Computed values

At the TM level, C2HfMoNTi (Imm2, orthorhombic) shows a N(E) within ~0.4 eV of EF of 0.371 states/eV per atom and an energy relative to the composition-weighted average of Hf2MoC2N and Ti2MoC2N in their Imm2 forms of 2.755 meV atom⁻¹. According to BEEF-vdW, a Sn_Mg center in Ga2MgZn3 (Immm, orthorhombic) (1 in 6) has a N(E) within ~0.4 eV of EF of 0.305 states/eV per atom. At the DFT-PBEsol level, the (11-20) surface of Na2TaVSe4 (P-6m2) (6.9 Å film) shows a specific surface energy of 0.90 J m⁻². At the DFT-HSE06 level, a film, in (100) orientation, of Au2CaSi2 (about 11 Å thick, with Ag for the outermost Au) shows a calculated band-gap energy of 0.00 eV. According to DFT-PBEsol, AlMnPd6 (P4/mmm, tetragonal) has a N(E) within ~0.4 eV of EF of 0.806 states/eV per atom, a degree of spin polarisation around EF of 9.71 % and a maximum local spin moment of 3.795 μ_B. According to DFT-HSE06, BCa3Ir2 (C2/c, monoclinic) (remark: doubtful: it includes the strain energy of another functional's geometry) has a formation energy from the elements of -0.44 eV per atom. According to HSE06+D3, a freestanding sheet of cadmium diiodide (R-3m, rhombohedral) (2 layers) has a cleavage energy of 0.14 J m⁻². According to GAM, the (11-20) surface of Ti4AlC2S (P-6m2) (6.2 Å film) has a N(E) within ~0.2 eV of EF of 0.565 states/eV per atom. According to GAM, Ge3I2S2 (C2/m, monoclinic) has an average electron effective mass of 0.24 m_0. According to TASK, a (11-20) slab of AuCaSb (P63mc, hexagonal) (4.6 Å film) has a calculated lowest direct band-gap energy E_dir of 0.901 eV. According to PET-OMat-S (machine-learned potential), a (001) slab of Pt8Te (I4/mmm, tetragonal) (4.0 Å film) has a specific surface energy of 1.42 J m⁻². At the rev-vdW-DF2 level, a film, in (100) orientation, of LaPdSb2 (about 9 Å thick, with As for the outermost Sb) shows a workfunction of 3.78 eV. According to DFT-HSE06, a (10-10) slab of CoW (R-3m, rhombohedral) (6.2 Å film) has a calculated band-gap energy of 0.00 eV. According to SevenNet-l3i5 (machine-learned potential), Sb5ScY4 (I4/m, tetragonal) has a minimum optical phonon frequency ω_min at the Γ point (imaginary modes negative) of 47.35 cm-1. At the DFT-r2SCAN level, a (11-20) slab of Al2B2P3Sb (R3m, rhombohedral) (7.3 Å film) shows an average nearest-neighbor distance ⟨dNN⟩ of 2.114 Å, a distance between the top and bottom atomic planes of the slab of 6.291 Å and a min. internuclear distance of 1.883 Å. According to DFT-r2SCAN, LaPSc (I4/mmm, tetragonal) has a unit cell dimension a of 4.238 Å and a c lattice constant of 15.82 Å. According to DFT-HSE06, a V_Sc⁰ center (next to 4 Ga and 4 Zn) in GaSc3Zn2 (P4/mmm, tetragonal) (24-atom cell) has a N(E) within ~0.4 eV of EF of 0.546 states/eV per atom. At the DFT-r2SCAN level, AuCoK2O4 (Amm2, orthorhombic) (remark: doubtful) shows an average electron effective mass of 4.46 m_0. At the HSE06+D3 level, InSSb (Pm, monoclinic) shows an average electron effective mass of 0.33 m_0. At the DFT-r2SCAN level, the (010) surface of Rb2TiF5 (Immm) (6.3 Å film) shows an average nearest-neighbor distance ⟨dNN⟩ of 2.116 Å, a distance between the top and bottom atomic planes of the slab of 5.254 Å and a min. internuclear distance of 1.885 Å. At the r2SCAN+rVV10 level, a (101) slab of Cr4FeNb5 (P4/mmm, tetragonal) (6.0 Å film) shows a workfunction of 3.97 eV. According to rVV10, Hf2S5SeSn (Cm, monoclinic) has a calculated lowest direct band-gap energy E_dir of 0.684 eV. In experiments on CoB (Pnma), the band gap is 0 eV (a metal, no gap). According to DFT (LDA), cobalt monoboride (I41/amd, tetragonal) has a calculated band-gap energy of 0.00 eV. At the DFT-r2SCAN level, Ag3Cu2PdSn2 (Pm, monoclinic) shows a mass per unit volume of 9.835 g/cm3, an average nearest-neighbor distance ⟨dNN⟩ of 2.780 Å, a mean interatomic distance between copper and its 12 nearest neighbouring atoms of 2.859 Å and a mean interatomic distance between palladium and its 12 nearest neighbouring atoms of 2.879 Å. According to DFT-r2SCAN, a H_i⁰ center in P3Ti5 (P63/mcm, hexagonal) (32-atom cell) has a N(E) within ~0.4 eV of EF of 0.790 states/eV per atom. At the DFT-HSE06 level, a Sn_P center (4-fold site) in MgP2 (Cmce, orthorhombic) (1 in 24) (remark: doubtful: it includes the strain energy of another functional's geometry) shows a ΔE_sub of 1.97 eV. According to r2SCAN-L, a neutral H interstitial in AgBiW2O8 (I-4) (24-atom cell) has a calculated largest gap near EF of 1.867 eV and a calculated energy of the lowest unoccupied state relative to the highest occupied state of 0.556 eV. According to DFT-r2SCAN, Zr2IrZn (P21/m) has a min. internuclear distance of 2.685 Å. According to TPSS, GeOs2Si (P21, monoclinic) has a formation energy from the elements of -0.16 eV per atom. According to r2SCAN+SOC, Cu4Si2Y3 (C2/m, monoclinic) has an atomic volume of 18.5 Å3/atom. According to r2SCAN+D4+SOC, a (100) slab of BaBiLa (I4/mmm, tetragonal) (7.4 Å film) has a workfunction of 2.54 eV. At the r2SCAN+D4 level, a sheet of Sb2S3 shows an average electron effective mass of 0.21 m_0.